Computed values

At the HISS level, the (1 1 0) face of intermetallic YScCu2 (P4/mmm, tetragonal) (7.0 Å film) shows a density of states within about 0.2 eV of the Fermi energy of 0.639 states/eV per atom.